Simulation summary

According to DFT-LDA, the Au3Pd3Sc(10-11) surface [No. 148] (thickness t = 11.8 Å) has a density of states within about 0.2 eV of the Fermi level of 0.446 states/eV per atom.
According to r²SCAN, the Cu2V(100) surface [No. 139] (thickness t = 8.8 Å) has a density of states within about 0.2 eV of the Fermi level of 0.682 states/eV per atom, a spin polarisation near the Fermi level of 0.69 % and a largest spin moment on one atom of 2.437 μB.
At the rev-vdW-DF2 level, In4PSb3 [R3m] shows a density of states within about 0.2 eV of the Fermi level of 0.053 states/eV per atom.
According to OFR2, TiMoAl2 [Imm2] has a density of states within about 0.2 eV of the Fermi level of 0.705 states/eV per atom and a mean Fermi velocity of 2.644 10⁵ m/s.
At the HSE level, the SnCd4S5(001) surface [No. 139] (thickness t = 13.6 Å) shows a density of states within about 0.2 eV of the Fermi level of 0.085 states/eV per atom.
According to r²SCAN, the Pd4PtNb(100) surface [No. 65] (thickness t = 5.9 Å) has a density of states within about 0.2 eV of the Fermi level of 0.764 states/eV per atom.
At the vdW-DF3-opt1 level, the In3CuCo(11-20) surface [No. 156] (thickness t = 4.4 Å) (remark: doubtful) shows a density of states within about 0.2 eV of the Fermi level of 0.746 states/eV per atom.
At the HSE level, the Zr3Hf2ScN6(010) surface [No. 12] (thickness t = 4.8 Å) shows a density of states within about 0.2 eV of the Fermi level of 0.412 states/eV per atom.
At the r²SCAN level, the Pd2CoFe(100) surface [No. 139] (thickness t = 3.7 Å) shows a density of states within about 0.2 eV of the Fermi level of 0.667 states/eV per atom, a spin polarisation near the Fermi level of -50.33 % and a largest spin moment on one atom of 3.346 μB.
At the DFT-LDA level, the Cu6PdPt5(001) surface [No. 10] (thickness t = 13.0 Å) shows a density of states within about 0.2 eV of the Fermi level of 0.952 states/eV per atom.
According to DFT-LDA, the SnAg4(101) surface [No. 87] (thickness t = 3.5 Å) has a density of states within about 0.2 eV of the Fermi level of 0.369 states/eV per atom.
According to GGA-PBEsol, In2PdSc [No. 63] has a density of states within about 0.2 eV of the Fermi level of 0.425 states/eV per atom, a shear modulus (Hill average) of 35.71 GPa, a Young's modulus (Hill average) of 95.68 GPa, a Poisson's ratio (Hill average) of 0.340, a longitudinal speed of sound in a polycrystal of 4.322 km/s and a transverse speed of sound in a polycrystal of 2.129 km/s.
According to optB88-vdW, a thin film exposing the (0001) face of Cu2IrMg4 (thickness t ≈ 14 Å (ordered-cell indices)) has a density of states within about 0.2 eV of the Fermi level of 0.529 states/eV per atom.
At the r²SCAN level, a thin film exposing the (010) face of AlIrLa (~8 Å thick, indexed on the ordered crystal's axes, outermost Al replaced by In) shows a density of states within about 0.2 eV of the Fermi level of 0.727 states/eV per atom.
At the GGA-PBEsol level, the Cu2HfSc3(110) surface [No. 123] (thickness t = 6.8 Å) shows a density of states within about 0.2 eV of the Fermi level of 1.377 states/eV per atom.
At the HSE level, the Ir5Mo4Mg(110) surface [No. 123] (thickness t = 3.9 Å) shows a density of states within about 0.2 eV of the Fermi level of 0.697 states/eV per atom.